Calculated properties

- a Σ5(310) grain boundary in Mo with O in hole 3: PET-MAD (a learned potential) E$_{seg}$ per defect -2.42 eV, GB energy -0.821 J/m², grain-boundary free volume 0.571 Å
- S substituting for Si on the film side of the interface between Si and amorphous Ti$_{0.50}$Si$_{0.50}$ (sample 7, site 3, coordinated by 7 Ti and 1 Si): PET-MAD (a learned potential, unrelaxed) segregation energy ΔE$_{seg}$ vs. bulk -1.80 eV
- amorphous Ti$_{0.50}$(Si,Ge)0.50 contact to Si$_{0.5}$Ge$_{0.5}$ with Si replaced by S at film site 2 (sample 22, neighbouring atoms 5 Ti, 2 Ge and 1 Si): r2SCAN (VASP, relaxed) segregation energy ΔE$_{seg}$ vs. bulk -3.01 eV, change in electron Schottky barrier height 0.0667 eV, volume increase due to the dopant -1.19 Å³
- Sb-for-Ge substitution at site 4 in plane 3 of the a-Ti$_{0.33}$(Si,Ge)0.67-on-Si$_{0.5}$Ge$_{0.5}$ contact (coordination 1 Ti + 1 Ge + 3 Si, sample 4): a tunnelling model on r2SCAN (VASP, relaxed) decimal logarithm of the specific contact resistivity in ohm cm² -9.32
- In substituting for Ge on the film side of the interface between Ge and amorphous Ti$_{0.50}$Ge$_{0.50}$ (sample 1, site 9, coordinated by 5 Ti and 2 Ge): PET-MAD (a learned potential, unrelaxed) segregation energy ΔE$_{seg}$ vs. bulk 0.226 eV
- oxygen on a monolayer of Os on Au on Pt(111) at +8.3% strain: the mean of r2SCAN and BEEF-vdW O adsorption energy at 1/4 ML coverage -3.54 eV, adsorption energy of oxygen on increasing the coverage from 1/4 to 1/2 ML -3.79 eV, differential adsorption energy of oxygen on going from 1/2 to 1 monolayer -2.25 eV, perpendicular O vibrational frequency at 1/4 ML 411 1/cm, surface–subsurface layer swap energy with adsorbed O 0.43 eV/atom
- Sn substituting for Si on the film side of the interface between Si and amorphous Ti$_{0.62}$Si$_{0.38}$ (sample 4, site 7, coordinated by 7 Ti and 2 Si): PET-MAD (a learned potential, unrelaxed) segregation energy ΔE$_{seg}$ vs. bulk 1.07 eV
- O adsorbed on an Al/Ag/Al(111) sandwich structure strained by -0.5%: BEEF-vdW (VASP, free layers: 2, k points: 12, layers: 4) O adsorption energy at 1/4 ML coverage -4.22 eV, adsorption energy of oxygen on increasing the coverage from 1/4 to 1/2 ML -4.63 eV, differential adsorption energy of oxygen on going from 1/2 to 1 monolayer -5.04 eV, work function shift at 1/4 ML coverage 0.05 eV, perpendicular O vibrational frequency at 1/4 ML 379 1/cm
- O/Pt(1 ML)/Ir(111) (30 L O$_{2}$ dosed at 400 K): kinetic Monte Carlo on r2SCAN (our DFT code) oxygen coverage θ$_{O}$ 0.00 ML
- amorphous Ti$_{0.33}$(Si,Ge)0.67 contact on Si$_{0.5}$Ge$_{0.5}$ (sample 2) with In in place of the plane-1 Si atom at site 2 (adjacent to 1 Ti, 2 Ge and 2 Si): PET-MAD (a learned potential, unrelaxed) segregation energy ΔE$_{seg}$ vs. bulk -0.158 eV
- Cu Σ7(111) twist GB + 2 vacancies (large-volume site and small-volume site): PET-MAD (a learned potential) E$_{seg}$ per defect -0.352 eV, GB energy 1.06 J/m², grain-boundary free volume 0.462 Å
- Sn-for-Si substitution at plane 4, site 1 (4-fold coordinated by Si) in a-Mo$_{0.33}$Si$_{0.67}$-on-Si contact sample 2: HSE06 with spin–orbit coupling segregation energy ΔE$_{seg}$ vs. bulk 0.00512 eV, change in electron Schottky barrier height -0.165 eV